r2SCAN+SOC run on Rh2Zr2O7 in Fd-3m finished: valence-band spin-splitting energy = 0.00 meV, valence-band spin-splitting constant = 0.00 eV Å, conduction band spin-splitting energy = 0.00 meV, spin-splitting parameter α of the conduction band = 0.00 eV Å
r2SCAN+rVV10 shifted to the HSE06 gap run on Zn3In2S6 in P3m1 finished: refractive index n (λ → ∞) = 2.63, high-frequency dielectric constant = 6.93, optical constant n at 589 nm = 2.68, long-wavelength refractive-index anisotropy = 0.164, birefringence at 589 nm = 0.086, photon energy hν at the 1 per micron onset of direct absorption = 0.83 eV
DFT (r2SCAN) run on La4CoAl in P21/m finished: cobalt electric field gradient (Vzz) = 7.66 ×10²¹ V/m², asymmetry parameter η of the Co EFG tensor = 0.67, unsigned quadrupole coupling constant (QCC) of Co = 77.8 MHz, highest zero-field quadrupole resonance frequency of the Co nuclei = 15.9 MHz, aluminum electric field gradient (Vzz) = -0.58 ×10²¹ V/m², asymmetry parameter η of the Al EFG tensor = 0.41
DFT (r2SCAN) run on MnInAlS4 in Imma finished: largest local spin moment inside an integration sphere = 4.34 Bohr magnetons, relative energy of the lowest-lying non-altermagnetic spin structure (lowest altermagnet taken as zero) = -8.6 meV per magnetic atom